An As_Al center in AlN (charge +1, spin 1/2, about Cs symmetry, nucleus: Al with 4 N at 1.88 to 1.90 Å, 7.71 Å from the atom with the most spin, mean of 2 alike) was studied in r²SCAN on HSE06 geometries (remark: this charge is never the stable one), where its ²⁷Al C_Q equals 1.73 MHz and its net spin within the atom's Voronoi cell equals 0.002 electrons.
A V_Al center in theta-Al₂O₃ (No. 12) (charge -1, spin 1, on the Al site with 4 O at a mean 1.77 Å, about C2h symmetry, nucleus: Al with 6 O at 1.85 to 2.02 Å, 1.89 Å from the atom with the most spin, mean of 4 alike) was studied in PBEsol on HSE06 geometries, where its ²⁷Al C_Q equals 3.32 MHz and its net spin within the atom's Voronoi cell equals -0.004 electrons.